| compound | symmetry | functional | remark | net magnetization [μB/atom] |
|---|---|---|---|---|
| Ca3Y2P4 | #15 | r2SCAN meta-GGA | - | 0.00 |
| Cs6MgGe6Si2 | #61 | HSE06 hybrid DFT | - | 0.00 |
| Au2GaSi2 | Pmm2 | r2SCAN meta-GGA | - | 0.00 |
| SnOS | #147 | r2SCAN+rVV10 | - | 0.00 |
| GaSnO2 | C2/m | r2SCAN+rVV10 | - | 0.00 |
| ScS2 | #15 | r2SCAN+rVV10 | - | 0.00 |
| MnNi6Be3Si2 | #129 | r2SCAN meta-GGA | - | 0.00 |
| InSbO3 | #160 | r2SCAN+rVV10 | - | 0.00 |
| MnInAl2 | #123 | r2SCAN meta-GGA | - | 0.81 |
| Mg2AlCr3O6(CO3)2 | #146 | r2SCAN meta-GGA | the magnetic order is undecided | 0.15 |
| Nb3InBi | I4mm | r2SCAN+rVV10 | - | 0.00 |
| AlNbMoO7 | C2/m | r2SCAN+rVV10 | - | 0.00 |
| Sr2CoPd6 | #225 | r2SCAN meta-GGA | the magnetic order is undecided | 0.00 |
| Ti3ZnN | Cmcm | r2SCAN meta-GGA | - | 0.00 |
| Ni2SnRuO6 | #5 | r2SCAN+U+rVV10 | - | 0.00 |
| Mn3Pd4In | Pmma | r2SCAN meta-GGA | - | 0.00 |
| Na2Cd3Se2S4 | #5 | r2SCAN+rVV10 | - | 0.00 |
| CaTaCu2As3 | C2 | r2SCAN meta-GGA | - | 0.00 |
| Co2SnGe | #187 | r2SCAN meta-GGA | - | 0.00 |
| Ti2MnFeRuCu | #123 | r2SCAN meta-GGA | the magnetic order is undecided | 0.23 |
| Ru3AlSb4 | #10 | r2SCAN+rVV10 | - | 0.00 |
| YCu3O6 | #157 | r2SCAN meta-GGA | - | 0.00 |
| Y7B3 | #51 | r2SCAN meta-GGA | the magnetic order is undecided | 0.37 |
| BaGa2GeTe5 | #7 | r2SCAN meta-GGA | - | 0.00 |
| Li6LaAs3 | #166 | r2SCAN meta-GGA | - | 0.00 |
| ZnBe3O4 | #121 | r2SCAN meta-GGA | - | 0.00 |
| SrMn(CO3)2 | R-3c | r2SCAN+U | - | 0.00 |
| (NO2)Zr2(PO4)F6 | I41md | HSEsol | - | 0.00 |
| LaMg2GaO5 | #63 | r2SCAN meta-GGA | - | 0.00 |
| Cu3ZnFe8O16 | #115 | r2SCAN+U | - | 1.32 |
| Bi2Ge2S5 | #62 | r2SCAN+rVV10 | - | 0.00 |
| ReB | #63 | r2SCAN meta-GGA | - | 0.00 |